Calculated properties

Q: What does ωB97X-D3(BJ) give for gaseous Sb(vinyl)3⁺ (doublet, rearranged, cation of: trivinylantimony)?
A: The minimum internuclear distance r_min(Sb–C) is 2.080 Å.

Task: estimate the PBE0-D3(BJ) result for gaseous SbMe2(NHtBu).
Answer: shortest Sb–C bond distance between the central atom and a ligand 2.147 Å, largest Sb-C separation between central Sb and a ligand C 2.161 Å, R(Sb-N), central atom-ligand 2.041 Å, intrinsic atomic orbital charge on the central Sb 0.87 e and QTAIM charge on the central Sb 1.27 e

Task: estimate the PBE0-D3(BJ) result for gaseous SbMe2(NHMe).
Answer: shortest Sb–C bond distance between the central atom and a ligand 2.150 Å, largest Sb-C separation between central Sb and a ligand C 2.160 Å, R(Sb-N), central atom-ligand 2.035 Å, intrinsic atomic orbital charge on the central Sb 0.88 e and QTAIM charge on the central Sb 1.26 e